First-principles data

compound  system  method  remark  result
bare RuAl(110)  surface Ru atom (bonded to H, 6 Al and 4 Ru; 0.1 Å above the adsorbate-free surface's top heavy atom) beside reacted EtSH (split into C2H5S (on Ru) and H (on Ru)), coverage 1.00 per nm²  RPBE ΔSCF on r2SCAN+rVV10 geometries  its lab check passed, but had no case like this; its calibration, in a metal, may not carry over; other products may be lower  core-level Ru 3d5/2 binding energy (from the Fermi level, calibrated to one measured line) 278.65 eV
clean Ru(0001)  surface Ru atom (bonded to 9 Ru, and to S of the adsorbate; 0.2 Å above the adsorbate-free surface's top heavy atom) beside reacted SF6 (split into F3S (on Ru) and 3 × F (on Ru)), adsorbate coverage of 0.99 per nm²  RPBE ΔSCF on r2SCAN+rVV10 geometries  its lab check passed, but had no case like this; other products may be lower  core-level Ru 3d5/2 binding energy (from the Fermi level, calibrated to one measured line) 280.00 eV; core-level Ru 3d5/2 binding-energy shift (relative to the substrate's own line) 0.01 eV